DFT results

r2SCAN on HSE06 geometries predicts that a Tc-for-Al substitution (Tc_Al) in sapphire (alumina) (charge +3, spin 1/2, about C1 symmetry) has a total spin-up minus spin-down population of the Al atoms of 0.03 electrons, a total spin-up minus spin-down population of the O atoms of 0.22 electrons and a total spin-up minus spin-down population of the Tc atoms of 0.76 electrons. r2SCAN on HSE06 geometries gives a Mg-for-Al substitution complexed with a Ti-for-Al substitution (Mg_Al–Ti_Al) in AlN (aluminum nitride) (charge -1, spin 1/2, about Cs symmetry) a total spin-up minus spin-down population of the Al atoms of 0.06 electrons, a total spin-up minus spin-down population of the Mg atoms of 0.00 electrons, a total spin-up minus spin-down population of the N atoms of 0.08 electrons and a total spin-up minus spin-down population of the Ti atoms of 0.85 electrons.